Simulation summary

[r2SCAN meta-GGA] Al4 As5 In4 N2 P1 (space group Cm): volume = 21.5 Å³/atom
[DFT (PBEsol)] MgZn3C4N8 (space group R-3m): hole mass (harmonic mean over directions) = 0.669 m_e, shear modulus (Hill average) = 30.73 GPa, Young's modulus (Hill average) = 84.79 GPa, elastic constant C11 = 153.0 GPa, elastic constant C12 = 64.57 GPa, elastic constant C13 = 79.38 GPa
[r2SCAN meta-GGA] Zn5SSe2Te2 (space group I-4m2), Au substituting for Zn (next to 4 Te), 1 in 15: calculated widest gap near the Fermi level = 1.131 eV, calculated gap between filled and empty levels = 0.000 eV
[r2SCAN meta-GGA] (010)-oriented Ge1 Ni5 surface (space group Cmmm), 10.4 Å slab: surface energy = 2.62 J/m2